ScRu2P2 (space group I4/mmm); GGA-PBEsol; bulk elastic modulus 203 GPa